| Crystal | Space group | Method | Result |
|---|---|---|---|
| RbNaAl2C4N8 | P2_12_12, no. 18 | r2SCANh | energy of formation -0.6 eV per atom |
| WLaB4 | P6/mmm, no. 191 | DFT (r2SCAN) | shear modulus 192 GPa; Young's modulus 444 GPa |